Simulation summary

Crystal; Space group; Case; Functional; Remark; Result
α-aluminium oxide; -; substitutional Sb on the Al site, N↑ − N↓ equivalent to 0 μB at q = +2 and 1 μB at q = +1; r2SCAN + one-dimensional multiphonon theory with HSE06 coupling; "one charge is never the lowest (negative U); such values missed their lab check badly, and real capture can be far faster"; direct multiphonon-emission cross section for valence-band hole capture at 300 K, q = +1 3.2e-22 cm²
reaction SiHBr* → SiH* + Br* on Si-terminated ZrSi2(021) (axes c < a < b); -; -; optB88-vdW//rev-vdW-DF2; not checked against measurements; energy of reaction with all species adsorbed separately -0.81 eV
IrF6* + SiI3* → IrF5* + SiFI3* on the Si-terminated IrSi(011) surface (b < a < c); -; -; harmonic transition-state theory on RPBE//rev-vdW-DF2; only an estimate, as no saddle converged; "lg(kf/s⁻¹) at 200 °C, site-normalised, unit coverages -19.8; lg(kf/s⁻¹) at 300 °C, site-normalised, unit coverages -13.9; lg(kf/s⁻¹) at 400 °C, site-normalised, unit coverages -9.8; log10 of the reverse rate coefficient in s⁻¹ per surface site at 300 °C, for unit coverages of the reacting species -19.6"
Σ99(557)[1-10] symmetric tilt CSL boundary in face-centred cubic Al; -; -; r²SCAN; -; radius of the largest interstitial hole, to the nearest nucleus 2.28 Å
hexagonal vanadium disilicide; P6222; vanadium self-interstitial; r²SCAN; this method missed its lab check on diffusion in compounds; "activation energy for migration along [001] 1.23 eV; activation enthalpy for diffusion parallel to c, ΔHf + ΔHm, at stoichiometry and 300 °C 6.94 eV"
Sn in place of one Si atom 4.4 Å below the Co/Si-terminated CoSi(100) surface; -; -; r2SCAN+rVV10 on rescaled rev-vdW-DF2 geometries; "the same calculation in rev-vdW-DF2 missed its lab check on pure metals; the slab may have a lower magnetic state; the clean slab may be magnetic"; ΔE_sub for host + α-Sn(s) → Sn-substituted host + Si(s) 2.69 eV
Al3O3N (amorphous); -; reaction Al-N + H2O → Al-OH + H-N of one molecule with one Al-N bond, one typical bond, r(Al–N) = 1.82 Å, CN(attacked Al) = 2 O + 2 N, CN(leaving N) = 4 Al, θ at N = 106°, 115°, 127° relative to the bond; r2SCAN+rVV10; "this method missed its lab check on reaction energies; a learned potential made the glass; other bonds change too; the search is unsure in glasses with a metal; the attacked bond doesn't fully break"; product-state energy with the free molecule plus empty glass as the zero of energy (negative = more stable) 0.00 eV
monoclinic hafnium dioxide; -; complex of an O-site vacancy and substitutional Si on the Hf site, charge -1, spin 1/2, on the O site with 3 Hf at a mean 2.08 Å, about C1 symmetry, nucleus: O with 1 Si at 1.70 Å and 2 Hf at 2.08 to 2.19 Å, 1.7 Å from the atom with the most spin; PBEsol on HSE06 geometries; -; "¹⁷O A_iso -25.8 MHz; A_dip(¹⁷O) (A∥ = A_iso + 2A_dip) -5.83 MHz; electric quadrupole interaction constant eQV_zz/h of O-17 -2.83 MHz; N↑ − N↓ in the atom's Voronoi cell 0.041 electrons"
Pca2₁ Hf0.5Zr0.5O2 with Al on 3.12% and Ta on 3.12% of the cation sites; -; at zero stress, single quasirandom Hf15Zr15AlTaO64 supercell without domain walls, tensor axes: 1 long axis, 3 along P (P = 0 in fluorite); LDA; not checked against measurements; "piezoelectric stress constant e33 -1.68 C/m²; piezoelectric stress constant e31 -1.52 C/m²; piezoelectric stress constant e32 -1.61 C/m²; piezoelectric stress constant e15 -0.24 C/m²; piezoelectric stress constant e24 0.75 C/m²"
amorphous SiO2 with 4.1 OH/nm²; -; "band of the bend of OH bonded to Si (the 2nd highest in wavenumber of 3 such; one mode per cell) at the reacting site before the step O-H* + SiH3(NiPr2) → O-SiH3* + HNiPr2, in-plane cell area of 1.5 nm²"; r2SCAN+rVV10; "not checked against measurements; one small patch, and a learned potential made the glass"; surface-normal component of the infrared intensity per cell 20 km/mol
rhombohedral tin triphosphide; R-3m; geometry optimized at the r²SCAN level; HSE06 + Boltzmann transport with a constant relaxation time; the same calculation in r2SCAN missed its lab check on Hall coefficients for a constant mean free path; "initial slope dρ_H/dB of the ordinary Hall resistivity for B ∥ a at 295 K (negative if electron-like) -8.00 ×10⁻¹⁰ m³/C; ordinary weak-field Hall coefficient at 295 K with the field along the c axis (negative for electron-like carriers) -5.36 ×10⁻¹⁰ m³/C; orientationally averaged weak-field ordinary Hall coefficient at 295 K -7.12 ×10⁻¹⁰ m³/C"
F/Ir(111) (single adatom); -; -; GGA-PBEsol; not checked against measurements; adatom adsorption energy E_ads (gas-phase atom as zero, negative if bound) -3.725 eV